DFT results

Calculations on P on Al's site in alpha-Al2O3 (space group R-3c) (charge -3, spin 1/2, about C1 symmetry, nucleus: O with 3 Al at 1.78 to 1.92 Å and 1 P at 1.94 Å, 1.94 Å from the atom with the most spin) with r2SCAN on HSE06 geometries (remark: this charge is never the stable one) yield a ¹⁷O nuclear quadrupole coupling e²Qq/h of -1.51 MHz and a N↑ − N↓ in the atom's Voronoi cell of 0.058 electrons.
Calculations on the aqueous conversion of [FeCl(OH)(H2O)4] (octahedral, quintet) to [FeCl(OH)(H2O)3] (trigonal bipyramidal, quintet) (balanced by liquid water) with r2SCAN-D4/SMD//B3LYP-D4 with no outer waters (remark: not checked against measurements) yield a change in standard Gibbs free energy at 25 °C of -11.9 kJ/mol.
Calculations on the reaction of Mo(acac)2* with H* to form Mo(acac)* and Hacac* on the Mo(321) surface (Hacac: acetylacetone (enol), acac: acetylacetonate) with harmonic transition-state theory on optB88-vdW//rev-vdW-DF2 (remark: the same calculation in rev-vdW-DF2 missed its lab check on barriers; a much lower path may exist; DFT didn't follow the whole path) yield a common logarithm of the rate constant of the forward reaction in s⁻¹ per site, at 200 °C and unit coverages of -12.2, a common logarithm of the rate constant of the forward reaction in s⁻¹ per site, at 300 °C and unit coverages of -7.4, a common logarithm of the rate constant of the forward reaction in s⁻¹ per site, at 400 °C and unit coverages of -4.1 and a log10 k$_{b}$ (s⁻¹ per site, unit coverages) at 300 °C of -3.1.
Calculations on an O atom (bonded to 1 In and 3 Zn; 3.57 Å from the defect) at interstitial H (charge +1; as a hydroxyl; nearest metals Zn at 2.4 Å, In at 2.5 Å, Zn at 2.6 Å, In at 2.6 Å and In at 2.7 Å) in amorphous ternary oxide containing indium and zinc in a mole ratio of 1 to 1 with LAK on r2SCAN geometries (remark: such values missed their lab check; a learned potential made the glass) yield an electric quadrupole coupling constant C_Q of the O-17 nucleus of 2.93 MHz.
With LDA, we obtain for polar o-HfO$_{2}$ with 6.25% of the cations replaced by Ti ((111) film at +1% biaxial strain, one quasi-random Hf30Ti2O64 cell) (remark: not checked against measurements) a direction-averaged clamped-strain static permittivity of 24.1, a low-frequency dielectric constant along the growth direction at constant strain of 22.9, a mean electronic dielectric constant of 5.31, an ε$_{11}$^S (static, a = long axis) of 21.2, an ε$_{22}$(0), electronic plus ionic, at fixed strain of 27.0 and an ε$_{33}$^S (static, polar axis c) of 24.1.
Calculations on MoO(OH) on Si-terminated Mo$_{5}$Si$_{3}$(110) with rev-vdW-DF2 yield an adsorbate net charge from Bader charge analysis of -0.62 e, a work function change upon adsorption at one adsorbate per 1.01 nm² of -0.08 eV and a highest harmonic vibrational frequency of the adsorbate of 3661 cm-1.
Calculations on the reaction O-SiMe2(NMe2)* + OH → O-SiMe2(OH)* + NMe2 (ligand's substitution by a radical; following O-H* + SiMe2(NMe2)2 → O-SiMe2(NMe2)* + HNMe2; the grafted Si is bonded to one O of the surface) on hydroxylated (101) surface of α-cristobalite SiO$_{2}$, 4.9 OH nm⁻², all single silanols (1.63 nm² cell) with ωB97M-V//r2SCAN+rVV10 (remark: not checked against measurements) yield an overall reaction energy, from separated reactants to separated products of -1.50 eV.
With vdW-DF2, we obtain for Mo(NtBu)2(NMe2)2 adsorbed on bare TiN(100) (coverage 0.56 per nm², intact) (remark: the same calculation in r2SCAN+rVV10 missed its lab check) an electronic adsorption energy ΔE$_{ads}$, exothermic negative of -2.74 eV.